Calculated properties

With DD-PBE0 on HSE06 geometries, we obtain for the complex formed by zirconium-site aluminum and hafnium-site tungsten in ordered Hf0.5Zr0.5O2 (No. 7) (polar orthorhombic phase, Hf and Zr in alternate (001) planes, charge +2, spin 1/2, about C1 symmetry, nucleus: Zr with 7 O at 2.05 to 2.53 Å, 2.53 Å from the atom with the most spin) (remark: the isotropic part is numerically unsure by about 3 MHz; the isotropic part lacks core polarization) an isotropic ⁹¹Zr hyperfine coupling a of 3.97 MHz.
Calculations on the complex formed by oxygen-site fluorine and zirconium-site strontium in monoclinic O2Zr (No. 14) (charge 0, spin 1/2, on the O site with 3 Zr at a mean 2.09 Å, about C1 symmetry, nucleus: Zr with 7 O at 2.03 to 2.44 Å, 2.05 Å from the atom with the most spin) with DD-PBE0 on HSE06 geometries (remark: this charge is never the stable one; the isotropic part is numerically unsure by about 3 MHz; the isotropic part lacks core polarization) yield an isotropic ⁹¹Zr hyperfine coupling a of 13.9 MHz.